crystal  space group  case  theory  remark  substitutional energy [eV]
ZnRuSr$_2$O$_6$  C2/m, no. 12  potassium-on-strontium substitution (K$_{Sr}$), 1/8 substitution  SevenNet-l3i5 (machine-learned potential)  -  3.8
MgHg3SeTe3  R3m  As substituting for Te (next to 1 Hg and 3 Mg), 1 in 12  r²SCAN  -  1.5
W$_3$TaS$_2$Se$_6$  P$\bar{6}$m2, no. 187  phosphorus-on-selenium substitution (P$_{Se}$) (site 1 of 3), 1/18 substitution  PET-OMAD-S (machine-learned potential)  doubtful: it includes the strain energy of another functional's geometry  1.3
HgGeSb$_2$  I$\bar{4}$2d, no. 122  silicon-on-germanium substitution (Si$_{Ge}$), 1/10 substitution  BLYP  doubtful: it includes the strain energy of another functional's geometry  0.2
SnTi$_2$  P6$_3$/mmc, no. 194  palladium-on-tin substitution (Pd$_{Sn}$), 1/12 substitution  r²SCAN  -  0.5
Ag$_3$Pd$_2$Mg$_3$  P$\bar{6}$2m, no. 189  aluminum-on-magnesium substitution (Al$_{Mg}$), 1/9 substitution  PBEsol  -  -0.4
RhRuCaC$_2$  I$\bar{4}$m2, no. 119  manganese-on-ruthenium substitution (Mn$_{Ru}$), 1/5 substitution  PBEsol  -  -0.6
aluminum  P31m, no. 157  substitutional lead atom (Pb$_{Al}$) (site 1 of 4), 1/54 substitution  MACE-MPA-0 (machine-learned potential)  -  1.5
AgCu6  R-3  Pt substituting for Ag, 1 in 4  HSE06  -  -1.0
PtNbSi  Pnma, no. 62  hafnium-on-niobium substitution (Hf$_{Nb}$), 1/8 substitution  PET-OMAD-S (machine-learned potential)  -  -0.9
W$_3$TaS$_3$Se$_5$  P1, no. 1  vanadium-on-tungsten substitution (next to 1 S and 5 Se), 1/6 substitution  PET-OMat-S (machine-learned potential)  doubtful: it includes the strain energy of another functional's geometry  -0.5
Ru2Al3  I4/mmm  Au substituting for Al (next to 6 Al and 8 Ru), 1 in 15  r²SCAN  -  2.6